{"formula": "silicon", "case": "N_Si-O_i, charge +1, Cs symmetry, local vibrational mode: the 3rd highest of 3", "xc": "DFT (r2SCAN)", "ν_harm(¹⁵N) − ν_harm(¹⁴N) for isotopic substitution of the defect N [cm-1]": -12.6}